clean Ru(0001), Ga atom (bonded to 3 Cl, and to 3 Ru of the surface) of intact adsorbed GaCl3, coverage 0.99 × 10¹⁴ cm⁻² | PBEsol ΔSCF on r²SCAN+rVV10 geometries (remark: its lab check passed, but had no case like this; its calibration, in a metal, may not carry over; at best metastable, as a reacted form is lower) | Ga 2p3/2 core-level binding energy relative to E_F (calibrated against one experimental peak): 1117.23 eV